Calculated properties

[DFT-r2SCAN] Mn2FeB2 (Cmmm): incompressibility = 240 GPa
[DFT-r2SCAN] FeB-type titanium monosilicide (Pnma, no. 62): incompressibility = 155 GPa